Simulation summary

At the ωB97M-V//ωB97X-D3(BJ) level, the formation of the TaF3⁺/H⁻ ion pair in electron collisions with free TaHF3 molecules (remark: not checked against measurements) shows a 0 K thermochemical threshold energy of 10.09 eV.
At the PBE0-D3(BJ)/SMD//B3LYP-D4 level, the aqueous cleavage of the Si-O bond of Si(OH)3-OTi(OH)3 (a cluster model of a silicate of Ti) by H3PO4 (3 further explicit waters, etchant at 1 mol/L, an alternative to the lowest path found, associative path) (remark: this method missed its lab check; the metal has fewer neighbors than in many solids, so may react far more easily than its film; the metal may hold too few waters; forms with a further bridge, which can be much lower, were left out) shows a Gibbs free energy barrier at 25 °C (largest rise from the reactants or any preceding minimum) of 74.8 kJ/mol.
According to rev-vdW-DF2, solid In(C6H14PSe2)3 (C6H14PSe2 has SMILES CC(C)P(=[Se])([Se-])C(C)C) (molecular crystal, space group P21/c, 4 formula units per primitive cell, hypothetical packing copied from the Ga analogue) has a density of 2.056 g/cm^3 and a length of the crystallographic unique axis of 20.733 Å.
According to LAK on r²SCAN geometries, an O vacancy (charge +1; the missing O was bonded to 4 Zn; nearest metals Zn at 1.7 Å, Zn at 2.0 Å, Zn at 2.4 Å, Zn at 2.5 Å and Zn at 3.4 Å) in amorphous In-Zn mixed oxide with a molar In-to-Zn ratio of 1:3 (remark: not checked against measurements; a learned potential made the glass; this form is never the stable one in HSE06) has an overall ESR hyperfine broadening from In, Ga and H nuclei (standard deviation σ) of 14.9 mT, an rms width of the whole ESR spectrum from In, Ga and H hyperfine coupling with the dominant nucleus omitted of 8.1 mT and a spin-density participation ratio normalised to a cell of about 150 atoms of 0.073.